Compound & System & Theory & Remark & Result \\
\hline
Ni3GaTe2 & sheet, two layers, turned 180°, Te over Te & rMS-RPBEl & - & mean density of states in a window of roughly ±0.2 eV centred on E$_F$ 0.589 states/eV per atom \\
PbZnSe2 & sheet, two layers, turned 180°, Se over a hollow & DFT-LDA & - & mean density of states in a window of roughly ±0.2 eV centred on E$_F$ 0.384 states/eV per atom \\
Mn2SSe2 & sheet, two layers, turned 180°, Se over Se & HSE06 hybrid DFT & - & mean density of states in a window of roughly ±0.2 eV centred on E$_F$ 0.211 states/eV per atom; spin polarization around the Fermi energy 100 %; largest local spin magnetic moment μ$_{spin}$ 4.214 μ_B \\
ZnSnS$_2$ & two-dimensional crystal, bilayer, 0° twist, S at the hollow site & rVV10 & - & mean density of states in a window of roughly ±0.2 eV centred on E$_F$ 0.343 states/eV per atom; binding energy per unit area between the two layers 0.437 J m-2 \\
TaS2 & sheet, two layers, turned 180°, S over Ta & r2SCAN+D3(BJ) & - & mean density of states in a window of roughly ±0.2 eV centred on E$_F$ 0.758 states/eV per atom; binding energy per unit area between the two layers 0.410 J m-2 \\
TaSe$_2$ & two-dimensional crystal, bilayer, 0° twist, Se atop Ta & r2SCAN+D3(BJ) & - & mean density of states in a window of roughly ±0.2 eV centred on E$_F$ 0.557 states/eV per atom; binding energy per unit area between the two layers 0.427 J m-2 \\
NiTe & two-dimensional crystal, bilayer, 0° twist, Te atop Ni & rVV10 & - & mean density of states in a window of roughly ±0.2 eV centred on E$_F$ 0.863 states/eV per atom; binding energy per unit area between the two layers 0.631 J m-2 \\
Ga$_2$Mn$_2$Se$_5$ & two-dimensional crystal & DFT-LDA & not the ground state & mean density of states in a window of roughly ±0.2 eV centred on E$_F$ 0.314 states/eV per atom; largest local spin magnetic moment μ$_{spin}$ 4.071 μ_B \\